Computed values

At the DFT-r2SCAN level, the (001) AlSnF5 surface (space group P2_1) shows an ionization potential of 7.17 eV.
At the DFT-r2SCAN level, Sr2BiSnO6 (space group P2_1/c) shows a root-mean-square Fermi velocity of 3.77 10⁵ m/s, a plasma frequency along a of 2.02 eV, a plasma frequency along b of 2.45 eV and a plasma frequency along c of 2.17 eV.